formula, system, theory, remark, Arrhenius activation energy of molecular desorption (400 °C) [eV], log10 of the rate constant of molecular desorption in s⁻¹ (250 °C), log10 of the rate constant of molecular desorption in s⁻¹ (400 °C)
amorphous SiO2 with 4.1 OH/nm², "MoCl5 adsorbed on a full inhibitor layer of (tert-butyl)(dimethylamino)dimethylsilane (bound by SiMe2(tBu)(NMe2) + H* → SiC6H15* + C2H7N; 2.1 per nm²), 1.45 nm² supercell", transition-state theory on rev-vdW-DF2//r2SCAN+rVV10, not checked against measurements; one patch of a glass that a learned potential made; the slab has a lower form; with estimated vibrations, 0.51, 11.6, 12.7